Computed values

[mBEEF] KLiSO4 (space group P63), P substituting for O (2-fold site), 1 in 24 (remark: doubtful: it includes the strain energy of another functional's geometry): substitutional energy = 6.25 eV
[r2SCAN] Nb4CoIr3 (space group Pm): density ρ = 13.24 g/cm³, mean NN distance = 2.597 Å, unit-cell edge length a = 5.267 Å, cell length b = 4.410 Å, c-axis lattice parameter = 5.440 Å, lattice parameter β (conventional cell) = 90.74 °
[PBEsol] In3Au6Bi2Sb (space group Cm, No. 8): ΔH_mix relative to InAu2Sb (R3m) and InAu2Bi (R3m) = 0.676 meV per atom
[PBEsol] Fe3Pd4Ni2 (space group C2/m, No. 12): ΔHf = -0.03 eV/atom
[LDA] InSb2Se (space group R3m, No. 160) (remark: doubtful: it includes the strain energy of another functional's geometry): ΔHf = -0.16 eV/atom
[r2SCAN] MoCo3Al2 (101) surface (space group P4/mmm, No. 123), 7.9-Å-thick slab: mean NN distance = 2.409 Å, separation of the film's two opposite outermost atomic planes = 7.067 Å, shortest interatomic distance = 2.365 Å
[rMS-RPBEl] TaVRh6 (space group P4/mmm, No. 123): average DOS within approximately ±0.4 eV of the Fermi level = 0.565 states/eV per atom
[r2SCAN] HfRuNiSi2 (space group I-4m2, No. 119), neutral antisite Ni on the Hf sublattice, pure-element reservoirs, 25-atom supercell: E_f = 2.88 eV
[optPBE-vdW] Fe2CoSn3 (space group Cmmm), Pt substituting for Co, 1 in 6: average DOS within approximately ±0.4 eV of the Fermi level = 1.062 states/eV per atom, spin polarization around the Fermi energy = -40.11 %, total magnetic moment per cell = 25.27 μB, largest atomic spin magnetic moment = 1.972 μB
[PBEsol+SOC] Np2NSb (space group R-3m, No. 166): net magnetization = 1.53 μB per atom
[SevenNet-0 (machine-learned potential)] CaSeO4 (space group I41/a), neutral Ca vacancy, 24-atom cell, from the pure elements: E_f = 10.41 eV
[optB88-vdW] SrCu2Al3 (space group Cmcm, No. 63), neutral Al monovacancy (7-fold site), 24-atom simulation cell: average DOS within approximately ±0.4 eV of the Fermi level = 0.325 states/eV per atom
[HSE06] Y2ZnIn (110) surface (space group P4/mmm, No. 123), 5.1-Å-thick slab: vacuum work function = 3.53 eV
[HSE06] MgSc2Zn (space group P4mm), neutral N interstitial, 32-atom cell, from the pure elements (remark: doubtful: it includes the strain energy of another functional's geometry): E_f = -3.40 eV
[PBEsol] Cd7ZnSe5Te3 (space group P3m1), neutral Te-on-Se antisite (site 3 of 5), 48-atom cell, from the pure elements: E_f = 0.40 eV
[PBEsol] HfZrBiSb (space group P-3m1, No. 164): K0 = 98 GPa